First-principles data

According to DFT (r2SCAN), Ba4Zn3Fe2Si3O16 (space group P21) has a ΔEf of -2.61 eV per atom.
According to DFT (r2SCAN), Mn2Ni2SbAs (space group F-43m) has a magnetic moment of 1.34 Bohr magnetons per atom.
At the DFT (r2SCAN) level, Ti3Mn5Al (space group C2/m) shows a ΔEf of -0.17 eV per atom.
According to r²SCAN+DMFT at 600 K with J = 0 eV and a fixed double counting, paramagnetic, NiPd2Cu (space group Fm-3m) (j: 0.0, double counting: fixed, bands: r2scan, kelvin: 600) has a DMFT gap in the paramagnetic phase of 0.0 eV, a maximum single-axis long-lived local moment of the paramagnetic phase from DMFT of 0.74 Bohr magnetons and a largest instantaneous local magnetic moment along one axis from DMFT of 1.02 Bohr magnetons.
At the DFT (r2SCAN) level, ScPdB (space group Cmmm) shows a volume of 13.3 A^3/atom.
At the DFT (r2SCAN) level, Ba2Ni2PdO5 (space group I-4m2) shows a magnetic moment of 0.00 Bohr magnetons per atom.
According to r²SCAN with spin-orbit coupling in second variation, Fe12BP5 (space group P-62m) has an orbital magnetic moment of the most magnetic atom (r2SCAN) of 0.041 Bohr magnetons.
According to r²SCAN+rVV10, Fe2SBr2 (space group C2) has a ΔEf of -0.60 eV per atom.
According to DFT (r2SCAN), the (10-12) surface of Ag3Ni2O6 (space group P63/mcm) has an E_vac − EF of 6.56 eV.
According to rev-vdW-DF2, GaSnSe2 (space group P3m1) has a crystallographic density Dx of 5.07 g/cc and a ΔE vs. competing phases of 72 meV/atom.
According to DFT (PBEsol), Fe3VN4 (space group P-43m) has a crystallographic density Dx of 6.03 g/cc, a ΔE vs. competing phases of 126 meV/atom and an electronic density of states at the Fermi level N(EF) of 0.92 per eV per atom.
According to r²SCAN+rVV10, TiRuS3 (space group R-3) has a theoretical band gap of 0.06 eV.